Calculated properties

r2SCAN+U run on Cl₆CsLi₂U (space group C2/c) finished: V/N = 32 Å³/atom
r2SCAN+rVV10 run on NaPb2SbBr8 (space group P2/m) finished: V/N = 34 Å³/atom
r2SCAN run on BiInTi₆ (space group Amm2) finished: V/N = 19 Å³/atom
r2SCAN run on Tb3Co4Sn13 (space group Pm-3n) finished: V/N = 21 Å³/atom
r2SCAN+rVV10 run on HfPu₂Se₆Tl₂ (space group C2/m) finished: V/N = 30 Å³/atom
r2SCAN+rVV10 run on RbCl4F (space group C2/c) finished: V/N = 26 Å³/atom
r2SCAN+rVV10 run on C7H20Cl3CoN4O5 (space group Pc) finished: V/N = 9 Å³/atom
r2SCAN run on RbCaIrH6 (space group F-43m) finished: V/N = 13 Å³/atom